Simulation summary

r²SCAN predicts that Zr2NbAg (P4/mmm) has a calculated band gap E_g of 0.00 eV. r²SCAN predicts that ZrP5 (#11) has a net magnetization of 0.00 μ_B/atom. r²SCAN gives Ta10Al6B (P-31m) a shear modulus of 104 GPa, an E-modulus of 263 GPa, a ν of 0.27, a density of 11.9 g/cm3, a bulk modulus B of 190 GPa and an A_U of 0.36. r²SCAN predicts that RuRhPd2 (#160) has an unscreened intraband plasma energy of 6.30 eV, an unscreened plasma energy (minimum over polarisation directions) of 5.79 eV, a first (lowest) plasmon energy of 8.98 eV, a Q_LSP (−ε′/ε″) at 633 nm of 0.56, an absorptance averaged over the solar spectrum in the opaque limit of 24 % and a VLT (10 nm film) of 11 %. HSE06 gives HgBr2·H2O (#36) a calculated band gap E_g of 3.27 eV. r²SCAN gives Li2Sn(OH)6·2H2O (P21/c) a CBM effective mass of 0.52 m_0. r²SCAN gives IrSi3P2 (#1) an atomization energy per atom with SOC of 4.94 eV per atom. r²SCAN predicts that AgCrZrS4 (#74) has a pressure derivative of the band gap of -28.5 meV/GPa, a calculated band gap volume deformation potential of 2.24 eV, a calculated derivative of the smallest direct gap with respect to ln V of 2.24 eV, a relative change in magnetic moment per unit volumetric strain, (dM/M)/(dV/V) of 0.42 and a bulk modulus B of 78.7 GPa.